Computed values

orthorhombic PbZrO₃, H interstitial defect (Hᵢ)
functional: HSE06
dNN(H–O) at q = +1: 0.96 angstrom
dNN(H–O) at q = -1: 2.15 angstrom